Formula	Space group	Case	Theory	Remark	Result
triclinic Sr3PbCu8O8 (strontium lead copper oxide)	P-1, #2	-	r²SCAN+U	-	formation energy -1.40 eV/atom
TiV2O6	P42/mnm	-	r²SCAN+U	-	shear modulus 125 GPa; E-modulus 322 GPa
Mg3Ta6O11	P-3m1	temperature: 300	Boltzmann equation in r²SCAN	-	orientation-averaged phonon thermal conductivity at 300 K from r²SCAN Boltzmann transport calculations 17.44 W m⁻¹ K⁻¹; smallest principal value of the lattice thermal conductivity tensor at 300 K from the Boltzmann transport equation with r²SCAN 14.10 W m⁻¹ K⁻¹; max/min LTC anisotropy at 300 K (DFT-r2SCAN + BTE) 1.36; average phonon linewidth-to-frequency ratio at 300 K from the Boltzmann transport equation with r2SCAN 0.87 %; wave-like tunneling fraction of the lattice thermal conductivity at 300 K from the Boltzmann transport equation with r2SCAN 1.41 %
rhombohedral CaY3Sc4Te8 (calcium yttrium scandium telluride)	R-3m, #166	-	r2SCAN	-	second-highest principal plasma energy divided by the highest 1; planar-surface αs 51 %; T_vis (daylight, 10 nm thick film) 84 %; −ε′/ε″ (633 nm) 0.24; reflectance R at λ = 633 nm 28 %; reflectance difference between polarizations at 633 nm 12 points
RhB	P-6m2	-	r2SCAN	-	average volume per atom 10.4 Å^3/atom
tetragonal TiCdAl38Sb40 (titanium cadmium aluminum antimonide)	P-42m, #111	-	r²SCAN+rVV10	the magnetic order is undecided	total magnetic moment per atom 0.01 μB per atom
CaPt3O6	Cmmm	temperature: 300	Boltzmann equation in r²SCAN	-	orientation-averaged phonon thermal conductivity at 300 K from r²SCAN Boltzmann transport calculations 42.76 W m⁻¹ K⁻¹; smallest principal value of the lattice thermal conductivity tensor at 300 K from the Boltzmann transport equation with r²SCAN 35.47 W m⁻¹ K⁻¹; max/min LTC anisotropy at 300 K (DFT-r2SCAN + BTE) 1.42; average phonon linewidth-to-frequency ratio at 300 K from the Boltzmann transport equation with r2SCAN 0.58 %; wave-like tunneling fraction of the lattice thermal conductivity at 300 K from the Boltzmann transport equation with r2SCAN 0.37 %
rhombohedral Hf14Zr2C9 (hafnium zirconium carbide)	R-3m, #166	-	r²SCAN, from the Fermi surface	-	mean plasma energy ħω_p 1.95 eV
orthorhombic Y3N2F2	Cmcm, #63	-	r²SCAN+D4	the magnetic order is undecided	total magnetic moment per atom 0.08 μB per atom
ZnPdO2	P42/mmc	-	r²SCAN, at 300 K with vibrations	-	equilibrium volume at 300 K (r2SCAN + phonons) 12.32 Å^3/atom
SrSe3	P-4	-	r²SCAN+rVV10	-	bulk modulus K 39 GPa
triclinic CuPt2SnO7 (copper platinum tin oxide)	P-1, #2	-	r²SCAN+U	-	shear modulus 69 GPa; E-modulus 184 GPa